{"formula": "electron-impact cracking of TaHCl₄ gas to TaCl₄⁺ + H + 2e⁻", "xc": "B2GP-PLYP-D3(BJ)//ωB97X-D3(BJ)", "remark": "not checked against measurements", "thermochemical threshold energy at 0 K [eV]": 9.47}
{"formula": "gas-phase ion-pair formation e⁻ + Ir(C4H6) → Ir⁻ + 1,3-C4H6⁺ + e⁻", "case": "ligand: butadiene", "xc": "CCSD(T)//ωB97X-D3(BJ)", "remark": "not checked against measurements; some of this molecule's thresholds have a large triples correction", "thermochemical threshold energy at 0 K [eV]": 9.66}
{"formula": "dissociative electron attachment to gas-phase TiCl₃I yielding Cl⁻ and TiCl₂I", "xc": "r2SCAN-D4//ωB97X-D3(BJ)", "remark": "not checked against measurements", "thermochemical threshold energy at 0 K [eV]": 0.59}
{"formula": "gas-phase ion-pair formation e⁻ + SeH(SiMe3) → SeH⁻ + SiMe3⁺ + e⁻", "xc": "r2SCAN-D4//ωB97X-D3(BJ)", "remark": "not checked against measurements", "thermochemical threshold energy at 0 K [eV]": 7.59}
{"formula": "F⁻ + CF₃OCFCF channel in DEA to gaseous CF₃OCF=CF₂", "case": "parent molecule: perfluoro(methyl vinyl ether)", "xc": "B2GP-PLYP-D3(BJ)//ωB97X-D3(BJ)", "remark": "not checked against measurements", "thermochemical threshold energy at 0 K [eV]": 2.05}
{"formula": "the gas-phase dissociative electron attachment e⁻ + Si(nBu)Cl2 → Si(nBu)Cl⁻ + Cl", "xc": "B2GP-PLYP-D3(BJ)//ωB97X-D3(BJ)", "remark": "not checked against measurements", "thermochemical threshold energy at 0 K [eV]": 2.53}
{"formula": "gas-phase dissociative ionization e⁻ + Hthd → (CH3)3CC(OH)CHCO⁺ + tBu + 2 e⁻", "case": "parent molecule: 2,2,6,6-tetramethyl-3,5-heptanedione (enol)", "xc": "PBE0-D3(BJ)//ωB97X-D3(BJ)", "thermochemical threshold energy at 0 K [eV]": 9.45}
{"formula": "gas-phase dissociative ionization e⁻ + GeH3(iPr) → GeH2(iPr)⁺ + H + 2 e⁻", "xc": "r2SCAN-D4//ωB97X-D3(BJ)", "remark": "not checked against measurements", "thermochemical threshold energy at 0 K [eV]": 10.60}